Calculated properties

| formula | symmetry | case | functional | remark | harmonic mean of the directional hole effective masses [m_e] |
|---|---|---|---|---|---|
| Li2NbBiO6 | R3 | +1% uniaxial strain along [0001] | LAK | - | 1.948 |
| orthorhombic LaAs3O9 | C2221 | - | DFT (PBEsol) | - | 2.553 |
| orthorhombic ZrSnN2 | Ima2 | - | DFT (PBEsol) | - | 0.636 |
| Te2V2O9 | Fdd2 | +3% biaxial strain in the (001) plane | DFT (PBEsol) | doubtful | 2.646 |
| NaSnP | P63mc | +3% biaxial strain in the (10-10) plane | AM05 | doubtful | 0.476 |
| wurtzite magnesium telluride | - | -1.5% biaxial strain in the (0001) plane | rSCAN | - | 0.530 |
| Mo2Se3Te | P3m1 | +1.5% biaxial strain in the (0001) plane | LDA (VWN) | - | 0.985 |
| rhombohedral ScAlO3 (scandium orthoaluminate) | R3c | - | DFT (PBEsol) | - | 1.088 |